Computed values

[HSE06] LaMn2BSi2 in P4/mmm, No. 123 (remark: doubtful: the cells may be in different spin or electronic states, so their differences needn't come from the stated change): spin polarisation near the Fermi level = 44.30 %, largest spin moment on one atom = 1.430 μB
[r²SCAN] Ni2In3 in P-3m1, No. 164, Mn atom occupying an In lattice site (11-fold site), substituted fraction x = 1/18: spin polarisation near the Fermi level = 0.51 %, net spin moment of the cell = 4.374 μB, largest spin moment on one atom = 4.140 μB
[r²SCAN] CuPtF6 in P-31c, No. 163, neutral Cu interstitial, supercell of 48 atoms: spin polarisation near the Fermi level = -99.94 %, net spin moment of the cell = 5 μB, largest spin moment on one atom = 0.749 μB
[r²SCAN] VMn2Co in Fm-3m, No. 225, (110) surface plane, thickness t = 4.0 Å (remark: doubtful): spin polarisation near the Fermi level = -32.87 %, largest spin moment on one atom = 3.579 μB
[PBEsol] Cu2Sb-type manganese aluminum germanide in P4/nmm, No. 129, (100) surface plane, thickness t = 7.7 Å: spin polarisation near the Fermi level = -10.80 %, largest spin moment on one atom = 2.592 μB
[r²SCAN] Ba3FeNb2O9 in P-3m1, No. 164: spin polarisation near the Fermi level = -98.00 %, largest spin moment on one atom = 3.709 μB
[PBEsol] HfCrN in P4/nmm, No. 129, (100) surface plane, thickness t = 6.2 Å: spin polarisation near the Fermi level = -3.97 %, largest spin moment on one atom = 0.630 μB
[WC] Heusler NbCo2Al in Fm-3m (remark: doubtful: the average over energy may be far from the value at the Fermi level itself, and can even change the other way): spin polarisation near the Fermi level = 23.58 %
[HSE06] V3RuRh4 in Amm2, No. 38, Mn atom occupying a vanadium lattice site (site 1 of 3), substituted fraction x = 1/12: spin polarisation near the Fermi level = 15.23 %, largest spin moment on one atom = 4.284 μB
[r²SCAN] Co2NiCu in I-4m2, No. 119, (100) surface plane, thickness t = 5.3 Å (remark: doubtful): spin polarisation near the Fermi level = -61.62 %
[PBEsol] BaMn2PAs in I4mm, No. 107, Al atom occupying a Mn lattice site, substituted fraction x = 1/10: spin polarisation near the Fermi level = -16.01 %, net spin moment of the cell = 14.68 μB, largest spin moment on one atom = 1.958 μB
[LDA] La-438 (La4Ni3O8) in I4/mmm, No. 139, Se atom occupying a Ni lattice site (site 2 of 2), substituted fraction x = 1/6 (remark: doubtful): spin polarisation near the Fermi level = -25.86 %